Calculated properties

compound & symmetry & system & functional & remark & result \\
\hline
tetragonal Sn$_3$GaZr$_4$Po$_4$ & P$\bar{4}$2m, no. 111 & - & DFT (r2SCAN) & - & total magnetic moment per atom 0.00 Bohr magnetons per atom \\
rhombohedral Zr$_3$CdSe$_3$S$_4$ & R$\bar{3}$, no. 148 & Ag interstitial defect (Ag$_\text{i}$) & r2SCAN+rVV10 & may include the filling of a band & binding energy E$_b$ of one inserted Ag atom -0.52 eV \\
orthorhombic AgB$_3$O$_5$ & Pna2$_1$, no. 33 & - & hybrid DFT (HSE06) & - & calculated E$_g$ (direct) 4.46 eV; calculated electronic band gap E$_g$ with SOC included 4.42 eV; mass density 3.93 g cm⁻³; E$_{hull}$ (compound itself excluded from the hull) 0 meV/atom \\
triclinic InCd$_2$Mg$_6$Se$_9$ & P1, no. 1 & temperature: 300, phases: crystal & DFT (r2SCAN) & - & volume of the crystal at 300 K from ab initio molecular dynamics 27.58 A^3/atom \\
wurtzite-kesterite silver zinc tin sulfide & - & - & hybrid DFT (HSE06) & - & calculated energy band gap 1.77 eV \\
AuTi$_2$C MAX phase & - & - & DFT (PBEsol) & - & compression modulus 177 GPa \\
monoclinic Al$_4$Ti$_{12}$C$_9$ & C2/m, no. 12 & - & DFT (r2SCAN) & - & total magnetic moment per atom 0.00 Bohr magnetons per atom \\
trigonal Mo$_2$Al$_4$O$_9$ & P$\bar{3}$c1, no. 165 & - & hybrid DFT (HSE06) & - & calculated energy band gap 3.15 eV \\